Computed values

## YThCo10 (Cmmm)
r2SCAN results
bulk modulus: 146 GPa

## NaRhRuO4 (Pnma)
r2SCAN results
volume: 10.7 Å³/atom

## BaTh4(AsO4)6 (C2)
HSE06 results
theoretical band gap: 6.15 eV

## ZnAlSbTe (R3m), (11-20) surface plane
r²SCAN+rVV10 results
ionization energy: 5.24 eV